[PBE] AgSrOF (No. 129): energy of formation = -1.98 eV per atom
[PBE] Hg4CI4 (I4/mmm) (remark: doubtful: it includes the strain energy of another functional's geometry): energy of formation = 0.45 eV per atom
[TPSS] NbHfO4 (No. 4) (remark: doubtful: it includes the strain energy of another functional's geometry): energy of formation = -3.04 eV per atom
[vdW-DF2] LiAgGa2 (Fm-3m): energy of formation = -0.12 eV per atom